We ran transition-state theory on HSE06-D3(BJ)//r2SCAN+rVV10 on the reaction [C2H6N]* + Ru(tmm)(CO)3 → [C2H6N]Ru(tmm)(CO)2* + CO (Ru(tmm)(CO)3 = tricarbonyl(trimethylenemethane)ruthenium) at a full inhibitor layer of (dimethylamino)trimethylsilane (bound by SiMe3(NMe2) → SiC3H9* + C2H6N*; 0.8 per nm²) on bare a-HfO2 (1.19 nm² cell, gas at 10 Pa) (remark: not checked against measurements; an unconfirmed saddle; one patch of a glass that a learned potential made; with estimated vibrations) and found that its log10 of the rate constant of the reaction from the adsorbed state in s⁻¹ (250 °C) is -9.8.